{"compound": "Au5Sr", "space_group": "P6/mmm, #191", "method": "r²SCAN + SOC + Boltzmann transport", "remark": "the same calculation in r2SCAN missed its lab check", "phonon-limited resistivity at 673 K (along a) [μΩ cm]": 66.0, "phonon-limited resistivity at 673 K (along c) [μΩ cm]": 24.9, "phonon-limited resistivity at 673 K (averaged over directions) [μΩ cm]": 42.5}
{"compound": "C2H4* → 2 CH2* on Co(0001)", "method": "RPBE//rev-vdW-DF2", "activation barrier from the adsorbed reactant [eV]": 1.09, "energy of the transition state relative to the gas-phase reactant [eV]": 0.81}
{"compound": "fluorite-type Ga2Pt", "method": "RPBE + Boltzmann transport", "remark": "the same calculation in r2SCAN missed its lab check", "electron mean free path at 295 K, as ρλ over the phonon-limited resistivity [nm]": 6.08, "current-weighted electron mean free path at 295 K [nm]": 6.50}
{"compound": "HfAl3", "space_group": "I4/mmm, #139", "system": "off-center O on the Al site, the 4d Al site, D022 structure", "method": "DFT (r2SCAN)", "remark": "another form has nearly the same energy", "relaxation volume (256-site supercell) [Å³]": 5.5, "distance from the defect atom to the nearest Al atom [Å]": 1.82, "displacement of the O defect atom from the center of its site [Å]": 1.47, "Bader charge of the O defect atom [e]": -1.54}